phosphosilicate glass with one P to eight Si (modelled as Si32P4O74), reaction P=O + HCl → P(Cl)-OH of one molecule with one P=O bond, at one 1.45 Å bond picked for a low transition state, with the attacked P bonded to 4 O, and the double bond's O to 1 P, with the molecule beside it, before it reacts | r2SCAN+rVV10 (remark: the glass is a bond-switching model) | distance between the attacked P and the O of the double bond 1.46 Å | internuclear distance r between the attacked phosphorus and the chlorine of the attacking molecule 3.62 Å | r(Cl_mol···H_transferred) 1.32 Å | O–H distance for the double-bonded O and the transferred H 1.76 Å